Calculated properties

Zn7Ga2H2Te9 [Amm2] | r2SCAN | volume 28 Å³/atom
K2Li3LuO4 [P-1] | r2SCAN | volume 14 Å³/atom
KNa4In2 [Pmmn] | r2SCAN+rVV10 | volume 34 Å³/atom
RbScMo2O8 [P-3m1] | r2SCAN | volume 18 Å³/atom